Simulation summary

DFT-r2SCAN gives hexagonal WReS2Se2 in P-6m2, hexagonal a magnetic moment per atom of 0.1 μB per atom. PBE0 predicts that monoclinic ordered CdS0.5Se0.5 in Cm, monoclinic (+1% biaxial (100) strain at constant perpendicular cell length) has a calculated band-gap energy of 2.3 eV. DFT-PBEsol predicts that trigonal Ta2NbP3 in P-3m1, trigonal has an electronic DOS in a window of about ±0.2 eV centered on the Fermi energy of 0.658 states/eV per atom, a shear modulus (VRH average) of 84.85 GPa, a polycrystalline Young's modulus (Hill) of 222.0 GPa, a C11 of 304.5 GPa, a C12 of 111.3 GPa and a C13 of 163.6 GPa. DFT-PBE predicts that trigonal ordered Mg0.5Zn0.5O in P3m1, trigonal (remark: doubtful: it includes the strain energy of another functional's geometry) has a ΔE relative to Cm of -1.71 meV atom⁻¹.